| crystal | space group | system | method | result |
|---|---|---|---|---|
| Pt-Au compound Pt2Au | P-3m1 | - | HSE06 hybrid DFT | electronic density of states near the Fermi level (within about 0.2 eV) 0.839 states/eV per atom; mean Fermi speed 5.673 10⁵ m/s |
| 1T-tantalum diselenide | P-3m1 | - | DFT (PBEsol) | electronic density of states near the Fermi level (within about 0.2 eV) 0.525 states/eV per atom; mean Fermi speed 5.197 10⁵ m/s |
| ordered Ta1.5Nb0.5Rh2In | Amm2 | - | r²SCAN+rVV10 | electronic density of states near the Fermi level (within about 0.2 eV) 0.713 states/eV per atom |
| indium cadmium arsenide (InCdAs2) | P2/m | - | HSE06 hybrid DFT | electronic density of states near the Fermi level (within about 0.2 eV) 0.330 states/eV per atom; mean Fermi speed 7.905 10⁵ m/s |
| ordered In2Sb0.5As2.5 | Imm2 | with the lattice vectors of In4GaAs5 | SG4 | electronic density of states near the Fermi level (within about 0.2 eV) 0.198 states/eV per atom |
| A15 Cr3Pt | Pm-3n | - | SCAN | electronic density of states near the Fermi level (within about 0.2 eV) 1.401 states/eV per atom |
| magnesium copper telluride (MgCuTe2) | Amm2 | - | DFT-LDA | electronic density of states near the Fermi level (within about 0.2 eV) 0.385 states/eV per atom; mean Fermi speed 5.513 10⁵ m/s; polarization-averaged intraband plasma energy 3.696 eV; directionally averaged resistivity–mean free path product 21.26 10⁻¹⁶ Ω m² |
| delta-Pd2Al3 | - | - | WC | electronic density of states near the Fermi level (within about 0.2 eV) 0.236 states/eV per atom |